Calculated properties

- a free-standing (-101) film of 8 cation layers cut from monoclinic (P21/c) HfO2, with 1 H2O taken up on each face per 35 Å² cell: r2SCAN+rVV10 (remark: not checked against measurements; sensitive to the arrangement of H; the k-mesh can miss a band edge) Eea relative to the bulk conduction-band edge (mean of both sides) 2.44 eV
- freestanding ZrO2 membrane with (100) faces and 6 cation layers, derived from the monoclinic P21/c polymorph, NH3 coverage of 2 per 28 Å² on each side: one-shot HSE06 on r2SCAN+rVV10 orbitals and geometries (remark: not checked against measurements; sensitive to the arrangement of H; the k-mesh can miss a band edge) Eea relative to the bulk conduction-band edge (mean of both sides) -0.09 eV
- a free-standing (211) film of 3 cation layers cut from antipolar orthorhombic (Pbca) Hf0.5Zr0.5O2, indexed on a 10.0 × 5.2 × 5.1 Å cell, Hf and Zr in alternate planes, bare: one-shot HSE06 on r2SCAN+rVV10 orbitals and geometries (remark: not checked against measurements; the k-mesh can miss a band edge) Eea relative to the bulk conduction-band edge (mean of both sides) 2.54 eV